{"compound": "cubic ZnIn2S4", "space_group": "Fd-3m", "system": "temperature: 900, bands: hse06, carriers: holes, doping: 19", "method": "perturbation theory (r2SCAN)", "AMSET input high-frequency relative permittivity": 6.5}
{"compound": "NaTlS3", "space_group": "Cmc2_1", "method": "r2SCAN+rVV10", "heat of formation [eV atom⁻¹]": -0.5}
{"compound": "BaPtAs2", "space_group": "Cmcm", "method": "phonons alone in PBEsol, at 300 K", "electronic mean free path ℓ at T = 300 K [nm]": 6.9}
{"compound": "Ge3TeSe2", "space_group": "C2/m", "method": "r2SCAN+rVV10", "bulk modulus [GPa]": 29}